Simulation summary

* TiGeSi (space group No. 123), on the lattice of WGeSi: optB88-vdW D(E) averaged from about 0.2 eV below to about 0.2 eV above E$_{F}$ 0.877 states/eV per atom
* SrMg$_{2}$PAs (space group No. 156): DFT (r2SCAN) V/N 24.1 Å^3/atom
* Al$_{7}$P$_{2}$AsSb$_{4}$ (space group No. 160): DFT (PBEsol) C13 33.90 GPa, C33 124.1 GPa, C44 29.16 GPa, Poisson's ratio from the Hill-averaged bulk and shear moduli 0.272, estimated Vickers hardness (empirical correlation) 5.045 GPa, longitudinal wave speed c$_{L}$ in a polycrystal 5.321 km s⁻¹
* CuYS2 (space group Pnma): DFT (r2SCAN) min. optical phonon freq. at Γ (imag. as negative) 30.92 cm^-1, mean κ$_{lat}$ (T = 300 K) 2.344 W/(m·K), direction-averaged lattice contribution to the thermal conductivity at 300 K with every element isotopically pure 2.349 W/(m·K)
* ScPO4 (space group Cmmm): WC theoretical minimum direct band gap 1.180 eV
* LaTi$_{2}$PdAu (space group No. 107), on the lattice of LaTi2PdRh: DFT-LDA theoretical bandgap energy 0.00 eV
* TaW$_{2}$S$_{4}$ (space group No. 12): PET-OMat-S (machine-learned potential) formation enthalpy -0.56 eV atom⁻¹
* CdHg2Zn2Se5 (space group I-4m2): DSH theoretical bandgap energy 1.19 eV